First-principles data

Compound	Space group	Theory	Polycrystalline transverse sound velocity [km s⁻¹]	Debye temperature from elastic constants [K]
magnesium cadmium indium oxide MgCdIn4O8	F-43m, #216	GGA-PBEsol	2.818	396.9
ZnHg8S3Te6	P31m, #157	Stillinger-Weber (force field)	1.480	159.6
In6AsSb5	Cm	PET-OMat-S (machine-learned potential)	1.843	186.8
Ti2ZrTaGe4Si4	C222, #21	PET-OMAD-S (machine-learned potential)	3.754	496.6
K4IBr2Cl	I4/mmm, #139	r²SCAN	1.757	182.3
scandium indium oxide ScInO3	R3c, #161	LDA	3.534	516.4
InB2AlP4	Amm2, #38	PET-MAD-S 1.6 (machine-learned potential)	4.349	560.5
Pt-Cd-In-Zn compound Pt2Cd3InZn2	I4mm, #107	PET-MAD-S 1.6 (machine-learned potential)	1.374	178.0
Na4CuPdF8	P-1	GGA-PBEsol	2.053	292.8
In2SiGeO7	Cm, #8	MACE-MPA-0 (machine-learned potential)	3.171	450.4
Ti2WSi3Ge3	C2, #5	PET-OMAD-S (machine-learned potential)	3.810	515.6
Mg2SiGeO6	Cm, #8	MACE-MPA-0+D3(BJ) (machine-learned potential)	3.705	580.6